Q: What does r2SCAN meta-GGA give for Mg2Ag3Ga8 (C2/m)?
A: The unscreened plasma energy of free electrons is 5.36 eV, the least unscreened plasma energy over polarisations is 4.56 eV, the lowest plasmon is 12.48 eV, the plasmonic quality −ε1/ε2 at 633 nm is 0.65, the sunlight absorbed by an opaque piece is 24 % and the daylight through a 10 nm film is 14 %.